Computed values

We ran RPBE on rescaled r²SCAN geometries on the Ti-Cl complex formed by replacing two Mo atoms with one Ti and one Cl in molybdenum [Im3̄m, no. 229] (supercell of 108 sites, pair distance 4.15 Å, ideal sites 4.46 Å apart, 2 shared host neighbours) (remark: the same calculation in r2SCAN missed its lab check on indium's pairs in Cu and Ag) and found that its binding energy (positive for attraction) is 0.006 eV. We ran LAK on r²SCAN geometries on a Zn atom (bonded to 5 O at 1.97 to 2.20 Å) in amorphous ternary oxide containing indium and zinc in a mole ratio of 1 to 2 (undefected host, quenched structure no. 6) (remark: such values missed their lab check; a learned potential made the glass) and found that its ⁶⁷Zn quadrupolar coupling constant C_Q is 11.7 MHz. When an In atom (bonded to 6 O; to 5 O without the defect; 3.72 Å from the defect) at an O vacancy with one H 4.4 Å away (charge +1; as H on metal; the missing O was bonded to 1 In and 2 Ga; the metals nearest to the vacant site are Ga at 2.1 Å, Ga at 2.5 Å, In at 2.7 Å, In at 3.1 Å and Ga at 3.2 Å) in amorphous In-Ga oxide (In:Ga = 2:1) is calculated with HSE06 on r²SCAN geometries (remark: such values missed their lab check, which had only other elements; a learned potential made the glass), the nuclear quadrupole interaction constant C_Q(¹¹⁵In) is -201 MHz. When the decomposition of SiH₃CH₃* into SiH₂CH₃* and H* over Si-terminated C54 TiSi₂(111) with CH₃CH(CH₃)O preadsorbed at 4.4 × 10¹⁴ cm⁻² (cell cross-section 1.36 nm^2) is calculated with harmonic transition-state theory on RPBE//rev-vdW-DF2 (remark: the layer has a lower arrangement that the search missed; the saddle has no imaginary mode on a rigid slab; the surface itself rearranges; counts from the reactant's rearranged layer; the top may be too high, as its layer is in a higher form than the reactant's; the search may have missed a lower arrangement of the layer; may be too fast, as any rise to the separated fragments isn't counted; a reactant or product has no intact minimum), the decadic logarithm of the reactive sticking coefficient at 300 °C in the absence of blocking by the layer is -24.9. We ran r2SCAN meta-GGA on an ordered alloy with Si substituting for 1 of 16 W atoms in wolfram [Im3̄m, no. 229] (uncharged W₁₅Si ordered cell, symmetry Pm-3m, pulled along [100] under uniaxial stress) and found that its volume change at 1% tensile strain is 0.4 %, its volume change at 2.5% tensile strain is 1.0 %, its volume change at 5% tensile strain is 2.0 %, its volume change at 7.5% tensile strain is 2.9 %, its volume change at 10% tensile strain is 3.5 % and its volume change at 12.5% tensile strain is 4.0 %. When a tungsten-on-hafnium substitution in polar orthorhombic hafnium(IV) oxide [Pca2₁, no. 29] (total magnetic moment 3 μB for q = -1 and 2 μB for q = -2) is calculated with HISS (remark: one charge is never the lowest (negative U); from an extrapolated curve; such values missed their lab check), the relaxation energy in charge state -2, from the equilibrium geometry of charge state -1 is 1.33 eV and the HR factor, q = -2, starting at the q = -1 geometry is 46. We ran r2SCAN meta-GGA on a complex of a scandium-on-gallium substitution and a zinc-on-gallium substitution in wurtzite gallium mononitride (defect charge of -1) (remark: such values missed their lab check) and found that its N 1s binding energy shift relative to defect-free bulk in the initial-state approximation (single atom 1.2 Å from the defect centre) is -1.24 eV, its N 1s binding energy shift relative to defect-free bulk in the initial-state approximation (single atom 2.2 Å from the defect centre) is -0.88 eV, its initial-state N 1s core-level binding-energy shift relative to the perfect crystal, averaged over 2 atoms 2.6 Å from the defect center is -0.84 eV, its initial-state N 1s core-level binding-energy shift relative to the perfect crystal, averaged over 2 atoms 3.2 Å from the defect center is -0.77 eV and its N 1s binding energy shift relative to defect-free bulk in the initial-state approximation (single atom 3.5 Å from the defect centre) is -0.85 eV. When the etch step (*Si)Si(OH)3 + H2O(g) + H2O(g) → *SiH + H2O(g) + Si(OH)4(g) (H2O breaking the last Si-Si back bond, with a second H2O as the proton's relay; once the site has reacted with 2 H2O) on Si(100)-(2×1) passivated with one H per dimer atom (two per dimer) (1.18 nm^2 surface supercell) is calculated with ωB97M-V//r²SCAN+rVV10 (remark: r2SCAN+rVV10 missed its lab check on barriers; a higher saddle may lie on the way; the saddle may be that of another motion), the activation energy from the adsorbed state is 1.28 eV, the transition state energy with respect to the separated reactants is 0.33 eV and the reverse barrier from the adsorbed products is 2.21 eV. When the aqueous cleavage of the Ge-O bond of Ge(OH)3-OGe(OH)3 (a cluster model of GeO2) by water (2 further explicit waters, in pure water, associative path) is calculated with ωB97M-V/SMD//B3LYP-D4 (remark: this method missed its lab check), the free energy of activation ΔG_act (25 °C, max. rise from reactants or any prior minimum) is 59.5 kJ/mol and the log10 k (Eyring, per bond, k in s⁻¹, 25 °C, pure water) is 2.4. We ran harmonic transition-state theory on r²SCAN+rVV10//rev-vdW-DF2 on the reaction H2O* + O* → 2 OH* on Si-terminated NbSi2(10-12) precovered with 13.7 O per nm² (cell cross-section 1.53 nm^2) (remark: the same calculation in rev-vdW-DF2 missed its lab check on clean surfaces' barriers; the surface itself rearranges; the layer has a lower arrangement that the search missed; the layer rearranges into a higher form than its reference, and a lower one may exist; may include a further rebuilding of the surface; the barrier may be too low, as DFT didn't follow the whole path) and found that its log10 of the reverse rate constant in s⁻¹ at 300 °C, per site at unit coverages is -13.9. We ran RPBE//rev-vdW-DF2 on CH₃CH₂I* dissociation to C₂H₅* + I* on CH₂CHCHCH₂/Ru(0001) with 2.0 CH₂CHCHCH₂ species/nm² (cell cross-section 1.02 nm^2) (remark: the barrier may be too low, as DFT didn't follow the whole path) and found that its energy barrier for the surface reaction from the adsorbed initial state is 0.20 eV and its reverse barrier referenced to the products adsorbed separately is 1.52 eV. When the Co-S complex formed by replacing two Cu atoms with one Co and one S in copper [Fm3̄m, no. 225] (supercell of 108 sites, pair distance 4.39 Å, ideal sites 4.37 Å apart, 2 shared host neighbours) is calculated with r2SCAN meta-GGA, the nearest S–Cu separation is 2.56 Å and the off-center displacement of S is 0.01 Å. When a Ga atom (bonded to 4 O; 2.39 Å from the defect) at interstitial H (charge -1; as a hydroxyl; nearest metals Ga at 2.4 Å, Ga at 2.4 Å, Ga at 2.6 Å, Ga at 2.6 Å and Ga at 2.6 Å) in glassy Ga₂O₃ is calculated with HSE06 on r²SCAN geometries (remark: such values missed their lab check; a learned potential made the glass; metals trap two of the electrons; includes a lasting rearrangement of the glass), the ⁷¹Ga quadrupolar coupling constant C_Q is -24.4 MHz. We ran r2SCAN meta-GGA on N on O's site next to Sr on Zr's site in monoclinic ZrO2 [P21/c] (charge -1, on the O site with 3 Zr at 2.05 to 2.16 Å) and found that its average Bader charge of 2 O atoms 3.1 Å from the defect center is -1.35 e, its Bader partial charge q on one oxygen atom lying 3.5 Å from the defect center is -1.37 e, its Bader partial charge q on one zirconium atom lying 3.5 Å from the defect center is 2.64 e, its Bader partial charge q on one zirconium atom lying 3.8 Å from the defect center is 2.63 e and its average Bader charge of 2 O atoms 3.9 Å from the defect center is -1.35 e. When a near-interface Si dangling bond backed by three Si, HfSiO₄ on Si(001) (0.5 Å into the Si from interface 2, the lower (001) face of Si against HfSiO4, total charge 0, reaction: Si• + H2O → Si-OH + H) is calculated with LC-ωPBE (remark: one path at one site in one model; the released atom ends up bonded, not free; an end point may not be fully relaxed; the path dips below its start; not checked against measurements), the ΔEIS vs. DB⁰ + H₂O(g) is -0.03 eV. We ran HSE06 on r²SCAN geometries on an O atom (bonded to 4 In; 2.63 Å from the defect) at an O vacancy (charge 0; the missing O was bonded to 3 In and 1 Ga; nearest metals In at 1.9 Å, In at 2.1 Å, In at 2.3 Å, Ga at 2.9 Å and Zn at 3.3 Å) in amorphous In-Ga-Zn oxide (In:Ga:Zn = 3:1:2) (remark: such values missed their lab check; a learned potential made the glass) and found that its electric quadrupole coupling constant C_Q of the O-17 nucleus is 4.99 MHz. When CH3NC(CH3)NCH2 adsorbed on Al/Ru-terminated RuAl(110) is calculated with rev-vdW-DF2 (remark: this method missed its lab check), the adsorption energy, with more negative values meaning stronger binding is -3.15 eV and the ΔEf (vs. CH₄(g), NH₃(g), H₂(g)) is 2.99 eV. When an O atom (bonded to 2 Ga and 1 Zn; to 2 Ga and 2 Zn without the defect; 3.95 Å from the defect) at interstitial H (charge +1; as a hydroxyl; nearest metals Zn at 2.4 Å, Zn at 2.4 Å, Zn at 2.4 Å, Zn at 2.7 Å and Ga at 2.7 Å) in amorphous ternary oxide containing gallium and zinc in a mole ratio of 1 to 1 is calculated with HSE06 on r²SCAN geometries (remark: such values missed their lab check; a learned potential made the glass), the electric quadrupole coupling constant C_Q of the O-17 nucleus is 5.49 MHz. We ran HSE06 ΔSCF on r²SCAN+rVV10 geometries on a surface Ti atom (bonded to 5 O, and to N of the adsorbate; 0.7 Å below the adsorbate-free surface's top heavy atom) beside the adsorbed product of the step SiH3(NiPr2) → SiH3* + NiPr2* on clean rutile-TiO₂(110) slab (at a coverage of 0.87/nm²) (remark: its lab check passed, but had no case like this; the product may have lower forms; less sure for a transition metal in a compound) and found that its Ti 2p3/2 CLS relative to the substrate component is -0.85 eV. We ran r2SCAN meta-GGA on N on O's site next to a vacancy of Sc in cubic Sc2O3 [Ia-3] (charge +2, on the Sc site with 6 O at 2.08 to 2.16 Å) (remark: such values missed their lab check, which had only other elements) and found that its Sc 2p binding energy shift relative to defect-free bulk in the initial-state approximation (single atom 4.4 Å from the defect centre) is 0.58 eV. When one nitrogen atom introduced into the amorphous Ta₅₀N₃₂O₁₈ structure (one supercell, highest-energy transition state of the easiest percolating path, with Ta atoms at 2.01, 2.02 and 2.10 Å, ZPE not included) is calculated with PBEsol on rescaled r²SCAN geometries (remark: not checked against measurements; a cell of the glass isn't fully settled; the settled glass's own saddles weren't calculated, which makes the barrier unsure; a most stable site has a host atom moved to another place, and a lower one may have been missed; exchange with the host's own atoms wasn't searched, and may be easier; for H in metallic glasses such barriers are mostly above the measured ones; a learned potential made the glass), the diffusion energy barrier is 2.39 eV. We ran rev-vdW-DF2 on an ordered monolayer of the alkyne C8H6 (R-C≡CH → RCC* + ½ H2, R = phenyl) on bare Ta(110) (5.21 molecules per nm², 2 per cell) and found that its average number of bonds to the surface is 6 per molecule and its mean bonding distance between carbon in the molecule and tantalum in the surface is 2.24 Å. When the reaction Al(EtCp)I2* → Al(EtCp)I* + I* on Al-terminated Ni2Al3(10-11) is calculated with harmonic transition-state theory on optB88-vdW//rev-vdW-DF2 (remark: the same calculation in rev-vdW-DF2 missed its lab check on barriers), the log10 of the reverse rate constant in s⁻¹ at 300 °C, per site at unit coverages is 9.9 and the log₁₀ of the surface reaction probability per collision from the gas phase at 300 °C is 0.0. We ran ωB97M-V/C-PCM//B3LYP-D4 on the aqueous cleavage of the Si-Si bond of SiH(OH)2-SiH3 (a cluster model of silicon) by F⁻ with NH4⁺ (3 further explicit waters, etchant at 1 mol/L, its parts already together, associative path) (remark: this method missed its lab check) and found that its free energy of activation ΔG_act (25 °C, max. rise from reactants or any prior minimum) is 41.5 kJ/mol and its log10 of the Eyring rate constant per bond (s⁻¹) at 25 °C and 1 M preassociated etchant is 5.5.